alpha-NiS | r2SCAN+rVV10 | density: 5.43 g/cm³ | energy above competing phases: -26 meV/atom | cohesive energy: 4.50 eV/atom [measured: density 5.5 g/cm³ (NiAs type); NiS (millerite, R3m): cohesive energy 4.12 eV per atom]
double perovskite Ca2FeOsO6 (space group P21/c) | DFT-r2SCAN | density: 6.18 g/cm³ | energy above competing phases: -38 meV/atom | cohesive energy: 5.64 eV/atom